{"compound": "amorphous In-Ga-Zn-O (In:Ga:Zn = 1:2:1)", "system": "O atom (bonded to 2 Ga and 1 Zn; 3.43 Å from the defect) at an O vacancy (charge 0; the missing O was bonded to 2 Ga and 1 Zn; nearest metals Ga at 1.6 Å, Ga at 1.9 Å, Zn at 2.6 Å, Ga at 3.0 Å and Ga at 3.1 Å)", "method": "HSE06 on r²SCAN geometries", "remark": "such values missed their lab check; a learned potential made the glass", "C_Q(¹⁷O) [MHz]": 5.70}
{"compound": "a-InZnO (In:Zn = 1:5)", "system": "O atom (bonded to 4 Zn; 2.93 Å from the defect) at an O vacancy with one H 2.3 Å away (charge -1; as H on metal; the missing O was bonded to 1 In and 4 Zn; the metals nearest to the vacant site are Zn at 1.5 Å, Zn at 1.7 Å, Zn at 2.0 Å, Zn at 2.4 Å and In at 2.4 Å)", "method": "r²SCAN", "remark": "such values missed their lab check; a learned potential made the glass; it may ionize in a larger cell; metals trap two of the electrons, and in HSE06 such forms are almost never as stable as charge +1; the sign means little, as η is near 1", "C_Q(¹⁷O) [MHz]": -2.94, "EFG asymmetry parameter η": 0.93}
{"compound": "atomic H adsorbed on Ru(10-15) precovered with 3.0 tmm per nm²", "system": "1.35 nm² cell, tmm: trimethylenemethane", "method": "rev-vdW-DF2", "remark": "the search may have missed a lower arrangement of the layer", "d_min(H–Ru), adsorbate H to surface Ru [Å]": 1.88}
{"compound": "HfZrO4 (HZO)", "space_group": "Pc, No. 7", "system": "N-Y pair (NO–YZr), polar orthorhombic phase, Hf and Zr in alternate (001) planes, charge 0, at a 3-fold site of O, C1 symmetry, local vibrational mode: the only one", "method": "r²SCAN", "remark": "its lab check passed, but had no case like this; may lie within the host's longitudinal optical band", "vibrational frequency in the harmonic approximation [cm⁻¹]": 810, "harmonic LVM frequency (defect nitrogen as ¹⁵N instead of ¹⁴N) [cm⁻¹]": 795, "harmonic vibrational frequency with ¹⁸O substituted for ¹⁶O at an O site 1.55 Å from the defect N atom [cm⁻¹]": 799}
{"compound": "a-InGaO (In:Ga = 1:2)", "system": "O atom (bonded to 3 Ga; 2.89 Å from the defect) at interstitial H (charge +1; as a hydroxyl; nearest metals Ga at 2.3 Å, Ga at 2.5 Å, Ga at 2.6 Å, In at 2.8 Å and In at 2.9 Å)", "method": "r²SCAN", "remark": "such values missed their lab check; a learned potential made the glass", "C_Q(¹⁷O) [MHz]": 5.77, "EFG asymmetry parameter η": 0.50}
{"compound": "amorphous In-Ga-Zn-O (In:Ga:Zn = 1:4:1)", "system": "Ga atom (bonded to 4 O; 3.48 Å from the defect) at an O vacancy (charge 0; the missing O was bonded to 1 In and 2 Ga; nearest metals Ga at 1.8 Å, In at 1.8 Å, Ga at 2.6 Å, Ga at 3.3 Å and Ga at 3.3 Å)", "method": "r²SCAN", "remark": "not checked against measurements; a learned potential made the glass; with the core hole its sign may differ", "Ga 1s binding energy shift in the initial-state approximation, relative to the Ga mean in the pristine film [eV]": -0.50, "initial-state Ga 1s core-level binding energy shift relative to the same atom in the defect-free structure [eV]": 0.02}
{"compound": "2H-MoS2 (space group P63/mmc) with Ti replacing 2% of the Mo atoms (3.7×10²⁰ cm⁻³)", "system": "neutral dopants periodically arranged in the layered bulk, cell fixed to the undoped r2SCAN+rVV10 one, spin-orbit interaction omitted", "method": "TASK on r²SCAN+rVV10 geometries", "remark": "not checked against measurements; its carriers just fill a band of the ordered array, and might be free in a random alloy", "shift of the valence band maximum on doping, referenced to the host atomic cores [eV]": 0.112, "unfolded weight at the valence band edge Ev [%]": 85, "Ti contribution to the valence band maximum [%]": 4.1, "conduction-band shift ΔEc relative to the undoped crystal, aligned at the host cores [eV]": 0.025, "CBM spectral weight [%]": 97, "titanium character of the conduction band edge [%]": 0.2}
{"compound": "β-Si3N4(0001) surface with OH and NH densities of 6.0 and 6.0 per nm², after 1.3 HF per nm² were adsorbed", "system": "simulation cell with a 1.50 nm² cross-section parallel to the surface", "method": "r²SCAN+rVV10", "remark": "a rebuilt layer, which a real surface needn't reach; from a provisional projection; the starting surface has a lower form", "pre-modification mean ICOHP of the back bonds to N that survive, at surface Si that becomes bonded to 1 added F [eV]": -8.11, "final-state average ICOHP of the unbroken back bonds to N of surface Si atoms having 1 added F neighbours [eV]": -8.48}
{"compound": "rutile tin dioxide", "space_group": "P42/mnm, No. 136", "system": "Sn-site Ni (NiSn), total magnetic moment 0 μB for q = 0 and 1 μB for q = -1, metastable configuration at q = -1", "method": "r²SCAN + one-dimensional multiphonon theory with HSE06 coupling", "remark": "depends on where the coupling is taken; such values missed their lab check badly, and real capture can be far faster", "direct non-radiative multiphonon capture cross-section for electrons at 300 K, defect initially in charge state 0 [cm²]": 1.3e-16}
{"compound": "the reaction AlH(Me-amd)* → Al(Me-amd)* + H* on Al/Cu-terminated η2-CuAl(001) (axes b < c < a)", "system": "Me-amd: N,N'-dimethylacetamidinate", "method": "RPBE//rev-vdW-DF2", "remark": "this method puts whole depositions too far uphill", "reaction energy at infinite separation of the adsorbed species [eV]": 0.78}
{"compound": "c-indium(III) oxide", "system": "Mo-N pair (MoIn–NO), charge +2, C1 symmetry, local vibrational mode: the 4th highest of 4 found about its light atoms, mostly of atoms other than the defect's N, in a phonon gap", "method": "r²SCAN", "squared amplitude of the normalised mass-weighted eigenvector on one O atom at a distance of 2.85 Å from the defect N": 0.23, "squared amplitude of the normalized mass-weighted eigenvector on an O atom close to the defect": 0.12, "kinetic energy fraction of the mode localized on a Mo neighbor at 1.75 Å from the defect N": 0.10, "kinetic energy distribution (KED) fraction for the N atom in the defect": 0.04, "squared amplitude of the normalised mass-weighted eigenvector on one O atom at a distance of 2.73 Å from the defect N": 0.02}
{"compound": "superlattice of alternating rutile TiO2 and SnO2 layers in the (101) orientation", "system": "unstressed stack of alternating 3- and 1-cation-plane slabs, Pc space group, ideal rutile coordinate system", "method": "GGA-PBEsol", "remark": "the same calculation in PBEsol on the r2SCAN+rVV10 structure missed its lab check; the rutile cell can't hold a distortion that may lower it", "clamped-ion permittivity ε∞,a": 6.03, "ion-clamped dielectric constant along b": 6.10, "optical dielectric constant along the c axis": 7.15}